Simulation summary

* H/Ru(0001) (1 ML, fcc hollow), C atom (in C7H20NSi, which has no bond to the surface; bonded to 3 H and Si; C-Si 1.87 Å) of reacted SiMe3(NEt2) (turned into C7H20NSi (with H from the slab, with no bond to the surface)), 0.99 nm⁻² coverage: RPBE ΔSCF on r2SCAN+rVV10 geometries (remark: not checked against measurements; other products may be lower; a charge-transfer final state, so the main line may lie higher) core-level C 1s binding-energy shift (relative to C bonded to 3 H and Si in gaseous SiMe3(NEt2), after adding the adsorbate-free surface's work function) 1.45 eV
* (101)-oriented α-cristobalite SiO2 with surface concentrations of 2.4 × 10¹⁴ OSi(CH3)3/cm² and 2.4 × 10¹⁴ OH/cm², C atom (in C3H9Si; bonded to 3 H and Si; one of 3 alike) of the adsorbed product of the step O-H* + SiMe3(NMe2) → O-SiMe3* + HNMe2, 0.61 nm⁻² coverage: PBEsol ΔSCF on r2SCAN+rVV10 geometries (remark: not checked against measurements; one of several forms of this termination; the product may have lower forms) C 1s core-level shift (CLS) from the C site with 3 H and one Si as nearest neighbors in an isolated DMATMS molecule -0.94 eV
* clean Si(100)-p(2×2) with buckled dimers, C atom (bonded to 2 C and O) of intact adsorbed acetylacetone (enol), 0.85 nm⁻² coverage: HSE06 ΔSCF on r2SCAN+rVV10 geometries (remark: not checked against measurements; at best metastable, as a reacted form is lower; less sure, as electrons probably drifted into a level that the hole pulls down) shift in carbon 1s binding energy from that of carbon bonded to O and 2 C in gaseous acetylacetone at heavy-atom distances of 1.25, 1.43 and 1.50 Å -2.02 eV
* Mo(110), with half a layer of O in threefold hollows (2×1), C atom (bonded to 3 F and C) of intact adsorbed CF3COOH, coverage 0.89 per nm²: RPBE ΔSCF on r2SCAN+rVV10 geometries (remark: not checked against measurements; at best metastable, as a reacted form is lower) vacuum-referenced C 1s binding-energy shift (work function of the adsorbate-free surface added) vs. gas-phase CF3COOH (C bonded to 3 F and C) -1.78 eV